Simulation summary

B2GP-PLYP-D3(BJ)//ωB97X-D3(BJ) predicts that electron-impact dissociative attachment of ReCl5 gas forming ReCl4 and Cl⁻ (remark: not checked against measurements) has a reaction threshold energy from thermochemistry at 0 K of -0.71 eV.

r2SCAN+rVV10 gives SiH2(NHtBu)2 adsorbed on TiN(111), with a full layer of O in the places of the next N, and H on one O in three (coverage 0.62 per nm², intact) (remark: not checked against measurements; an idealized termination) an adsorption energy, negative when adsorption is favourable of -1.28 eV.

HISS predicts that Cl_O in amorphous In-Ga-Zn-O (In:Ga:Zn = 1:2:1) (at an O site originally bonded to Ga at 1.84 Å, Ga at 1.93 Å, In at 2.10 Å, Zn at 2.30 Å, Fermi level at the conduction band minimum, against ½Cl2 and ½O2) (remark: a learned potential made the glass; not checked against measurements; one site in one model; the ion has left its site, so it's more like an interstitial near a neutral vacancy; includes a lasting rearrangement of the glass) has an E_form, charge state -1 of 3.03 eV.

r2SCAN + Landauer transport predicts that interstitial nitrogen at an asymmetric 70° grain boundary in hexagonal close-packed ruthenium, boundary planes (10 -6 -4 1)/(8 -6 -2 -9) (site ranked 2 of 130 from the most stable by a learned potential, 0.99 solute atoms per nm²) (remark: this method missed its lab check on pure metals' clean boundaries) has an increase in resistance-area product over the clean boundary of 0.007 fΩ m², a RA of 0.767 fΩ m², an average reflection probability R for electrons incident from the (10 -6 -4 1) grain of 51.9 %, an average reflection probability R for electrons incident from the (8 -6 -2 -9) grain of 57.6 % and a ballistic Landauer conductance per unit area of 0.7141 ×10¹⁵ S/m².

r2SCAN+rVV10 gives a neutral Sn atom on Si's site in H-terminated Si(110) (1.25 nm² cell) (remark: this method missed its lab check) a segregation energy from the sixth atomic layer to the top atomic layer (negative if favourable) of 0.05 eV, a segregation energy from the sixth atomic layer to the second atomic layer (negative if favourable) of -0.10 eV, a segregation energy from the sixth atomic layer to the third atomic layer (negative if favourable) of -0.03 eV and a segregation energy from the sixth atomic layer to the fourth atomic layer (negative if favourable) of -0.01 eV.

rev-vdW-DF2//r2SCAN+rVV10 predicts that the reaction Mo(PhEt)2 → Mo(PhEt)* + PhEt* (Mo(PhEt)2 = bis(ethylbenzene)molybdenum) at a full inhibitor layer of ethanol (bound by EtOH → C2H5O* + ½ H2; 5.9 per nm²) on clean Mo(110) surface (1.54 nm² cell) (remark: not checked against measurements; from a constrained structure, not a true saddle; the inhibitors move aside, over an unknown barrier; the top may be a constrained point on the way into the layer) has a ΔE_TS (vs. separated reactants) of 3.76 eV, a surface reaction barrier starting from the adsorbed state of 4.19 eV and a transition-state energy difference between the inhibited and uninhibited surfaces (inhibited − uninhibited, each at its best site) of 6.66 eV.

r2SCAN+rVV10 with PBEsol's Born charges and ε∞ gives SrTiO3 perovskite ((111) film clamped to the lattice of SrVO3, space group P-1, pseudocubic axes a ≤ b ≤ c, single domain at 0 K and fixed strain) (remark: this method missed its lab check; functionals disagree over twofold along one direction; omits the quantum motion that keeps real SrTiO3 non-polar) a mean static relative permittivity of 291, a static dielectric constant perpendicular to the film of 455, a static k-value in the a direction of 301, a static dielectric tensor component ε_bb of 300 and a static ε_r along c of 273.

DFT-PBEsol gives monoclinic HfO2, space group P21/c, with Sn substituted on 18.8% of the cation sublattice (stress-free, one quasi-random Hf26Sn6O64 cell) a mean static k value at fixed strain of 18.6, a smallest principal component of the clamped static dielectric tensor of 15.0, an ε_2^S (static, ε_1^S ≤ ε_2^S ≤ ε_3^S, principal values) of 18.9 and an ε_max^S (static, largest principal value) of 21.7.

DFT-r2SCAN gives monoclinic P21/c ZrO2 with 18.8% cation-site Tm doping and 4.69% of O sites vacant for charge compensation (stress-free, one quasi-random Zr26Tm6O61 cell) (remark: the monoclinic phase is strongly distorted) a mean static k value at fixed strain of 20.1, a smallest principal component of the clamped static dielectric tensor of 18.0, an ε_2^S (static, ε_1^S ≤ ε_2^S ≤ ε_3^S, principal values) of 20.5 and an ε_max^S (static, largest principal value) of 21.8.

DFT-PBEsol predicts that a perovskite cell of 4 SrTiO3 units with 1 of its strontium atoms replaced by barium ((111) film clamped to the lattice of SrRuO3, space group Pm, pseudocubic axes a ≤ b ≤ c) (remark: the same calculation in r2SCAN+rVV10 missed its lab check; functionals disagree on how polar it is; for one orientation of the dopants; the cell is polar, so this may be a frozen ferroelectric's response; r2SCAN+rVV10 missed a lab check of how strain shifts anatase's soft mode; omits the quantum motion that keeps real SrTiO3 non-polar) has an ω_soft (E ∥ a) of 89 cm-1, a frequency of the soft mode polarized along b of 97 cm-1, an ω_soft (E ∥ c) of 97 cm-1, a fractional soft-mode contribution to ε_ion along a of 0.65, a soft-mode dielectric strength normalised to the sum over all polar phonons (E ∥ b) of 0.38 and a fractional soft-mode contribution to ε_ion along c of 0.38.

HSE06 at r2SCAN's lattice gives a vacancy of O next to interstitial H in HfSiO4 (I41/amd) (charge -1, C1 symmetry, local vibrational mode: the 2nd highest of 2) (remark: may lie within the host's longitudinal optical band) a ν_harm of 1177 cm-1.

r2SCAN+rVV10 gives the band of the bend of OH bonded to Hf and Si (one mode per cell) at the reacting site after the step O-H* + Hf(NEtMe)4 → O-Hf(NEtMe)3* + HNEtMe on SiO2(101) (α-cristobalite, 4.9 single silanols/nm²) (1.6 nm² cell) (remark: such values missed their lab check in r2SCAN+rVV10; the product may have lower forms) a ν̃_harm of 920 cm-1.